First-principles data

fluorinated bixbyite Y<sub>2</sub>O<sub>3</sub>(111) surface (3.1 bridging F/nm²), surface Y atom (bonded to 5 O and F, and to O of the adsorbate; 1.2 Å below the adsorbate-free surface's top heavy atom) beside reacted MoO2Cl2 (split into ClMoO2 (on O and Y) and Cl (on Y)), surface concentration Γ = 0.52 nm⁻² / HSE06 ΔSCF on r2SCAN+rVV10 geometries (remark: its lab check passed, but had no case like this; its calibration, in a metal, may not carry over; other products may be lower; less sure for a transition metal in a compound) / core-level Y 3d5/2 binding energy (from the vacuum level of the adsorbate-free surface, calibrated to one measured line): 161.78 eV
supported Zn_4 cluster on a single layer of MoTe<sub>2</sub>, no reaction with the surface / rev-vdW-DF2 (remark: the same calculation in r2SCAN+rVV10 missed its lab check) / energy of the heaped or upright form less the flat-lying form: 0.05 eV
amorphous gallium zinc oxide with an atomic Ga:Zn ratio of 2:1, O atom (bonded to 2 Ga and 1 Zn; 3.51 Å from the defect) at an O vacancy (charge 0; the missing O was bonded to 3 Ga; nearest metals Ga at 1.6 Å, Ga at 1.7 Å, Zn at 3.4 Å, Zn at 3.4 Å and Ga at 3.5 Å) / HSE06 on r2SCAN geometries (remark: such values missed their lab check; a learned potential made the glass; includes a lasting rearrangement of the glass) / quadrupole coupling C_Q of ¹⁷O: 5.86 MHz
short-circuited Rh/PbZr<sub>0.5</sub>Ti<sub>0.5</sub>O<sub>3</sub>/Rh heterostructure (tetragonal P4mm film, all layers (001)-oriented), 16 cation planes thick, ending in (Zr,Ti)O2 below and PbO above, ordered alloy, fcc Rh strained to fit the film, single domain, polarized away from the top interface / PBEsol on r2SCAN+rVV10 geometries (remark: the same calculation in HSE06 missed its lab check; the electrode is strained by up to 6.0%; an interface reacted) / electron barrier (interface that the polarization points away from): 1.02 eV / electron barrier (interface that the polarization points toward): 0.59 eV / hole barrier (interface that the polarization points away from): 1.37 eV / hole barrier (interface that the polarization points toward): 1.80 eV
amorphous In-Ga-Zn oxide (In:Ga:Zn = 3:1:1), In atom (bonded to 5 O at 2.07 to 2.28 Å), defect-free, quenched sample 5 / r2SCAN (remark: such values missed their lab check, which had only other elements; a learned potential made the glass) / quadrupole coupling C_Q of ¹¹⁵In: 171 MHz / field-gradient asymmetry η: 0.43
baddeleyite (ZrO<sub>2</sub>), Ta<sub>Zr</sub>-La<sub>Zr</sub> associate, charge -1, spin 1/2, about C1 symmetry, nucleus: Zr with 7 O at 2.02 to 2.29 Å, 3.96 Å from the atom with the most spin / DD-PBE0 on HSE06 geometries / net spin on the atom (in its Voronoi cell): 0.026 electrons
amorphous gallium zinc oxide with an atomic Ga:Zn ratio of 1:1, O atom (neighbours Ga at 1.84 Å (which has 4 O), Ga at 1.96 Å (5 O), Zn at 2.02 Å (4 O); 1.92 Å from the defect) at an O vacancy (charge +2; the missing O was bonded to 2 Ga and 1 Zn; nearest metals Ga at 1.9 Å, Ga at 2.0 Å, Zn at 2.2 Å, Zn at 3.1 Å and Ga at 3.2 Å) / LAK with a full core hole on r2SCAN geometries (remark: such values missed their lab check; a learned potential made the glass) / shift of the onset of the O K-edge absorption (relative to the same atom without the defect): 0.32 eV / shift of the centroid of the O K-edge absorption (relative to the same atom without the defect): -0.16 eV
O1 Zn1, N<sub>O</sub>-In<sub>Zn</sub> associate, charge +1, spin 1/2, about C1 symmetry, nucleus: Zn with 3 O at 1.93 to 1.96 Å and 1 N at 2.12 Å, 2.12 Å from the atom with the most spin / r2SCAN on HSE06 geometries / quadrupole coupling eQVzz/h of ⁶⁷Zn: 33.0 MHz / net spin on the atom (in its Voronoi cell): 0.062 electrons
Al(CH3)2Cl adsorbed on Al-terminated θ-CuAl2(001) precovered with 2.2 Me-amd per nm², 1.83 nm² cell, Me-amd: N,N'-dimethylacetamidinate / optB88-vdW//rev-vdW-DF2 (remark: the same calculation in rev-vdW-DF2 missed its lab check on clean surfaces; the layer rearranges into a lower form than its reference) / adsorption energy (negative if bound): -1.68 eV
titanium-doped tetragonal-phase Hf<sub>0.5</sub>Zr<sub>0.5</sub>O<sub>2</sub> (P42/nmc), doping level 12.5% of cation sites, +2% biaxial strain relative to the polar phase's (111) plane, lowest-energy orientation for this phase, one Hf<sub>14</sub>Zr<sub>14</sub>Ti<sub>4</sub>O<sub>64</sub> SQS cell / PBEsol (remark: the same calculation in r2SCAN+rVV10 missed its lab check; the tetragonal cell is distorted, and is tetragonal only on average) / energy relative to the polar Pca21 film: 7.0 meV per formula unit
aqueous oxidation of the Si-H bond of Si-H at a corner of a ten-atom cage cut from silicon and capped with H, as on a (111) face (a cluster model of silicon) by H2O2 with NH3, 3 extra waters included explicitly, relative to the preassociated etchant at 1 M, multistep oxidation path / ωB97M-V/C-PCM//B3LYP-D4 (remark: this method missed its lab check) / Gibbs energy of the reactant complex relative to the separated reactants (25 °C): 36.4 kJ/mol / Gibbs energy of the first transition state relative to the separated reactants (Si-O forms, 25 °C): 69.9 kJ/mol / Gibbs energy of the intermediate relative to the separated reactants (adduct, 25 °C): 63.0 kJ/mol / Gibbs energy of the product complex relative to the separated reactants (25 °C): -373.4 kJ/mol
amorphous mixed oxide of indium, gallium and zinc in the atomic proportions 1:2:1, O atom (bonded to 1 In and 2 Ga at 1.81 to 2.30 Å), sample 6, generated by quenching, no defect introduced / HSE06 on r2SCAN geometries (remark: such values missed their lab check; a learned potential made the glass) / quadrupole coupling C_Q of ¹⁷O: 5.42 MHz
wurtzite GaN [P63mc], Ag on Ga's site, charge +1, spin 3/2, about C3v symmetry, nucleus: Ga with 4 N at 1.93 to 1.96 Å, 3.24 Å from the atom with the most spin, mean of 3 alike / r2SCAN on HSE06 geometries (remark: the isotropic part lacks core polarization; in a test radical the isotropic part was over 25% off the all-electron value) / isotropic ⁶⁹Ga hyperfine coupling a: -24.0 MHz / axial ⁶⁹Ga hyperfine coupling b (A∥ = a + 2b): 0.75 MHz
Sn on Zn's site with added H near the interface of amorphous Al2O3 on ZnO(11-20), 2.3 Å from interface 1 on the ZnO side / HSE06 (remark: one site in one model) / net spin moment (charge state +1): 0.00 μB
single Ta adatom at an A step (with a square microfacet) of Ni(111) / RPBE (remark: the same calculation in r2SCAN+rVV10 missed its lab check on metal adatoms; one such structure, met by chance) / adsorption energy from the free atom, once it has entered or rearranged the surface: -7.559 eV
Al<sub>2</sub>O<sub>3</sub>/GaN(0001), Al atom (bonded to 4 O at 1.76 to 1.86 Å; 2.1 Å from the defect's centre; 2.2 Å into the amorphous Al2O3 from the interface at the Ga face (0001) of GaN) at an O vacancy with added 2 H (charge +2; 0.9 Å into the amorphous Al2O3 from the interface at the Ga face (0001) of GaN) in a stack / PBEsol ΔSCF on HSE06 geometries (remark: atoms' shifts narrowly missed their lab check; one small model of the interface; the glass has partly ordered; the frozen core made Al's shifts 12% off in test molecules) / core-level Al 2p binding-energy shift (relative to the same atom without the defect): 1.42 eV / initial-state part of the Al 2p shift (relative to the same atom without the defect): 1.49 eV / final-state (screening) part of the Al 2p shift (relative to the same atom without the defect): -0.07 eV
SiO<sub>2</sub>(101) (α-cristobalite, single SiOH: 4.9 nm⁻²), Cr atom (in CrHO3; bonded to 3 O, and to O of the surface) of the adsorbed product of the step O-CrO2Cl* + H2O → O-CrO2(OH)* + HCl (earlier: CrO2Cl2 binds at O-H and loses Cl as HCl), surface concentration Γ = 0.61 nm⁻² / r2SCAN on r2SCAN+rVV10 geometries (remark: the product may have lower forms; less sure, as electrons probably drifted into a level that the hole pulls down) / Bader charge of Cr (with the core hole, counting its charge): 1.91 e / adsorbate's gain of Bader electrons with the core hole (which overstates the charge transfer): 0.43
Mg-on-Ga substitutional defect near the amorphous Al<sub>2</sub>O<sub>3</sub>/amorphous InGaZnO<sub>4</sub> heterointerface, 0.2 Å from interface 2 in a-InGaZnO<sub>4</sub>, coordinated by 5 O / HISS (remark: one site in one model; involves a charge at which the stack's own anions bond to each other; the same calculation in HSE06 missed its lab check) / transition level above valence band of amorphous InGaZnO4 (+1/-1): 2.32 eV
alpha-Al<sub>2</sub>O<sub>3</sub>, As<sub>Al</sub>, net magnetization 0 μB (q = 0), 1 μB (q = -1) / HSE06 + one-dimensional multiphonon theory (remark: depends on where the coupling is taken; such values missed their lab check badly, and real capture can be far faster) / direct multiphonon capture cross-section at 300 K (electron capture at charge 0): 4e-15 cm² / direct multiphonon capture cross-section at 150 K (electron capture at charge 0): 5.3e-15 cm² / direct multiphonon capture cross-section at 450 K (electron capture at charge 0): 3.3e-15 cm² / direct multiphonon capture coefficient at 300 K (electron capture at charge 0): 7.6e-08 cm³/s / activation energy of the capture cross-section near 300 K (electron capture at charge 0): -0.01 eV
Ni1 Si2 [Fm-3m, no. 225], diffusion of interstitial F, highest saddle point along the three-dimensional migration path, F adjacent to 2 Si and 1 Ni / r2SCAN / shortest F-Si distance: 1.81 Å / shortest F-Ni distance: 2.17 Å / distance of F from the nearest ideal Si site: 1.53 Å / length of F's hop: 1.91 Å
Si–O bond cleavage in SiF<sub>3</sub>-OSiH<sub>3</sub> (a cluster model of SiO<sub>2</sub>) by HF<sub>2</sub>⁻ in aqueous solution, microsolvated by 3 additional waters, etchant at 1 mol L⁻¹, second alternative to the lowest-energy path found, associative mechanism / ωB97M-V/SMD//B3LYP-D4 (remark: this method missed its lab check; rough, as a constrained structure stands in for a saddle) / Gibbs energy barrier at 25 °C (largest rise from the reactants or any minimum reached first): 31.0 kJ/mol
amorphous InGaZnO<sub>4</sub> with a low mass density of 4.75 g cm⁻³, O atom (of a hydroxyl; neighbours Zn at 2.01 Å (which has 4 O), Ga at 2.15 Å (5 O), In at 2.30 Å (5 O); H at 0.993 Å; 0.99 Å from the defect) at interstitial H (charge +1; as a hydroxyl; nearest metals Zn at 2.5 Å, Ga at 2.6 Å, Zn at 2.6 Å, In at 2.6 Å and In at 2.8 Å), convolved with a 1 eV broadening function, energies calibrated on the observed peak of ZnO / r2SCAN with half a core hole (remark: not checked against measurements; a learned potential made the glass) / peak cross-section of the O K-edge absorption (1st of 2 peaks): 0.99 Mb / peak cross-section of the O K-edge absorption (2nd of 2 peaks): 1.29 Mb
CH<sub>2</sub>C(O)CC(CH)O* → CH<sub>2</sub>C(O)CCO* + CH* on Ir(211) precovered with 3.7 O atoms/nm², slab area 1.09 × 10⁻¹⁴ cm² per cell / harmonic transition-state theory on r2SCAN+rVV10//rev-vdW-DF2 (remark: the same calculation in rev-vdW-DF2 missed its lab check on clean surfaces' barriers) / log10 of the forward rate constant in s⁻¹ (200 °C): -2.1 / log10 of the forward rate constant in s⁻¹ (300 °C): 0.9 / log10 of the forward rate constant in s⁻¹ (400 °C): 2.9 / log10 of the backward rate constant in s⁻¹ (300 °C, per site at unit coverages): 0.7
model 2 of the polar SiO<sub>2</sub>/4H-SiC interfaces, C atom (bonded to 1 C at 1.68 Å and 4 Si at 1.79 to 1.92 Å; 2.0 Å from the defect's centre; 1.5 Å into the 4H-SiC from the interface at the Si face (0001) of 4H-SiC) at a C dangling bond (backed by three Si, a C adatom over a second-layer C) with added H (charge +2; 0.5 Å into the amorphous SiO2 from the interface at the Si face (0001) of 4H-SiC) in a stack / r2SCAN ΔSCF on HSE06 geometries (remark: atoms' shifts narrowly missed their lab check; one small model of the interface; the defect has rebonded away from its first site) / core-level C 1s binding-energy shift (relative to the mean line inside the 4H-SiC without the defect): 2.08 eV